DFT (r2SCAN) run on Bi2SnAgRb [Pnma, No. 62] finished: volume per atom = 34.0 Å³/atom
r2SCAN+U run on CoB2O4 [P1, No. 1] finished: volume per atom = 9.2 Å³/atom
DFT (r2SCAN) run on PdAg3YO4 [C2/m, No. 12] finished: volume per atom = 15.2 Å³/atom
DFT (r2SCAN) run on W3PtCaO12 [R-3, No. 148] finished: volume per atom = 18.7 Å³/atom